At the DFT-PBEsol level, B2Te5 (space group I4/m) (remark: doubtful) shows a mean electronic relative permittivity of 18.22 and a long-wavelength refractive index (mean over directions) of 4.269.
According to DFT-PBEsol, 4H-ZnSe (biaxial ε_∥ = +3.6%, (0001) plane) (remark: doubtful) has a mean electronic relative permittivity of 7.602 and a long-wavelength refractive index (mean over directions) of 2.757. When unstrained ZnSe (F-43m) is measured, the electronic permittivity is 5.7 and the refractive index is 2.4 (mean value).
At the DFT-PBEsol level, MgGa2GeN4 (space group Pmm2) (remark: doubtful) shows a mean electronic relative permittivity of 5.876.
At the PBE+D3 level, Al3As2Sb (space group I-4m2) (remark: doubtful) shows a mean electronic relative permittivity of 10.57 and a long-wavelength refractive index (mean over directions) of 3.252.
At the DFT-PBEsol level, the lithium niobium oxide LiNbO2 (space group P6_3/mmc) (biaxial ε_∥ = -1%, (0001) plane) shows a mean electronic relative permittivity of 8.488.
According to DFT-PBE, cubic perovskite BaZrO3 (ε_[111] = +0.5%, uniaxial) has a mean electronic relative permittivity of 4.878. In experiments on unstrained BaZrO3 (Pm-3m), the electronic permittivity is 4.
According to DFT-PBEsol, corundum-type In2O3 (space group R-3c) (-0.8% biaxial strain in the (0001) plane) (remark: doubtful) has a mean electronic relative permittivity of 5.022 and a long-wavelength refractive index (mean over directions) of 2.241. In experiments on unstrained In2O3 (Ia-3), the refractive index is 2.1. In experiments on unstrained In2O3 (bixbyite, Ia-3), the electronic permittivity is 4.6.
At the DFT (LDA) level, tetragonal BaTiO3 (space group P4mm) (-0.75% biaxial strain in the (001) plane) shows a mean electronic relative permittivity of 6.187, a long-wavelength refractive index (mean over directions) of 2.487 and a birefringence (extraordinary less ordinary index) of -0.161. As measured, unstrained BaTiO3 (P4mm) has an electronic permittivity of 5.76 (square of refractive index) and a size of the birefringence of 0.097 (single crystal, at 450 nm). As measured, unstrained BaTiO3 (perovskite, P4mm) has a refractive index of 2.4.